Simulation summary

zinc oxide (ZnO), Ag–N complex (AgZn–NO), charge +2, spin 1, about Cs symmetry, nucleus: Ag with 1 N at 2.13 Å and 2 O at 2.25 Å, part of the defect, 2.13 Å from the atom with the most spin
functional: HSE
remark: transition-metal guests' couplings missed their lab check; the orbital term is left out, and may be large
smallest-magnitude principal value of the ¹⁰⁷Ag hyperfine tensor: -43.1 MHz
intermediate-magnitude principal value of the ¹⁰⁷Ag hyperfine tensor: -47.1 MHz
principal ¹⁰⁷Ag hyperfine coupling constant of largest magnitude: -63.1 MHz
core-polarization contribution to the ¹⁰⁷Ag Fermi-contact hyperfine term: 1.26 MHz